Simulation summary

According to r2SCAN+rVV10, C2H8CdCl2N4S2 (space group Pmn21) has a pressure derivative of the band gap of -40.7 meV/GPa, a theoretical volume deformation potential of the band gap aV of 0.69 eV, a theoretical rate of change of the minimum vertical gap with the natural logarithm of volume of 0.12 eV and a B of 16.9 GPa.
At the r2SCAN level, SrAgGa2Ge (space group Imm2) shows a reflectance at 450 nm of 57 %, a reflectance at 550 nm of 57 %, a reflectance at 633 nm of 52 % and a reflectance at 650 nm of 51 %.
According to r2SCAN, SrAgZnGa2 (space group I-4m2) has an electric field gradient Vzz at Sr of 1.43 ×10²¹ V/m², a ηQ(Sr) of 0.00, an absolute value of the nuclear quadrupole coupling constant of strontium of 10.6 MHz, a highest pure quadrupole resonance frequency of strontium of 1.76 MHz, an electric field gradient Vzz at Ag of 0.96 ×10²¹ V/m² and a ηQ(Ag) of 0.00.
At the r2SCAN+rVV10 level, LiAu3TiTe4 (space group P-43m) shows a formation energy from the elements of -0.44 eV/atom.
At the r2SCAN level, Mn5Ru3 (space group Cmmm) shows a magnetic polarization J of 0.36 T and a spin polarization of the density of states at the Fermi level of 24 %.
According to r2SCAN+rVV10, AuSbSe2 (space group R-3m) has a first-neighbor distance r(Au–Se) of 2.39 Å and a first-neighbor distance r(Sb–Se) of 2.86 Å.
At the r2SCAN level, CaGe(PO4)2 (space group C2/m) shows a bulk modulus K of 93 GPa.
At the r2SCAN level, ScSe (scandium monoselenide) (space group P63/mmc) shows a 400–700 nm absorption cross section per volume of a sphere in water in the small-particle limit of 27 μm²/μm³ and a 700–1350 nm absorption cross section per volume of a sphere in water in the small-particle limit of 11 μm²/μm³.
According to r2SCAN, HfMo5 (space group Cmmm) has a ħω_p of 6.90 eV, a Fermi-surface rms average of vF of 7.40 ×10⁵ m/s, a ρ0λ product of 8.12 ×10⁻¹⁶ Ω m², a minimum unscreened plasma frequency of 6.72 eV, a largest principal value of ωp of 7.16 eV and a product of resistivity and electron mean free path along the most favourable axis of 7.92 ×10⁻¹⁶ Ω m².
At the r2SCAN+U shifted to the HSE06 gap level, Sr3CoO5 (space group I4/mcm) shows an index of refraction at 589 nm for light polarized perpendicular to the c-axis of 2.50 and a refractive index for 589 nm light polarised parallel to the c-axis of 3.48.
According to r2SCAN, ZnHfN2 (space group P3m1) has a number of 3d electrons per zinc atom in filled states of 9.9, a mean energy of the filled zinc 3d states measured from the valence band edge of -6.15 eV, a number of 5d electrons per hafnium atom in filled states of 2.0, a mean energy of the filled hafnium 5d states measured from the valence band edge of -3.62 eV, a number of 2p electrons per nitrogen atom in filled states of 4.4 and a mean energy of the filled nitrogen 2p states measured from the valence band edge of -2.86 eV.
According to r2SCAN, ScRh2P2 (space group I4/mmm) has a free-carrier plasma energy without interband screening of 4.28 eV, a lowest unscreened intraband plasma energy over electric-field directions of 2.95 eV, a lowest-energy plasmon of 6.39 eV, an αs (opaque sample) of 44 %, a T_vis of a 10 nm film of 26 % and a width of the hyperbolic frequency range of 0.00 eV.
At the r2SCAN level, Ca2Sn (dicalcium stannide) (space group Pnma) shows an energy above the ground-state hull of 0.0 meV/atom, a cohesive energy of the solid of 3.24 eV/atom, a crystallographic density Dx of 3.45 g cm⁻³ and a ΔHf (incl. SOC) of -0.767 eV/atom. In the lab, it shows a density of 3.47 g/cm³ (single crystal, 273 K).
According to GW (G0W0 from r2SCAN), Sr2GaTaO6 (strontium gallium tantalate) (space group I4/m) has a theoretical band gap Eg of 6.32 eV.
At the r2SCAN level, Fe4Ni3Pd (space group Pmma) shows a minimum Fe–Fe interatomic distance of 2.45 Å, a first-neighbor distance r(Fe–Ni) of 2.52 Å and a first-neighbor distance r(Ni–Pd) of 2.57 Å.
According to r2SCAN, GdAl2Si2 (space group P-3m1) has a CIE L* of 74, a colour parameter a* of 1, a CIELAB yellow-blue coordinate b* of -2 and a CIELAB chroma C* of 3.